Calculated properties

rearranged form of bare β-Si3N4(0001), one impact of a neutral 50 eV Ar atom, incident along the normal, on a line that passes 1.78 Å from N 0.8 Å below the top and 0.46 Å from Si 1.9 Å below the top, slab at 0 K, at the moment of the greatest force on the projectile | PBEsol on r2SCAN geometries (remark: not checked against measurements; one trajectory, not a mean) | potential energy relative to the slab at rest and the projectile at infinity: 23.37 eV
(100) surface of silicon, initially bare with p(2×2) buckled dimers, after addition of 10.2 chlorine atoms per square nanometer, one impact of a neutral 35 eV Ar atom, normal incidence, impact parameter 1.55 Å to Cl (0.7 Å below the top) and 1.81 Å to another Cl (1.9 Å below the top), slab at 0 K, at the instant of peak force on the projectile | r²SCAN (remark: not checked against measurements; one trajectory, not a mean) | potential energy relative to the slab at rest and the projectile at infinity: 8.89 eV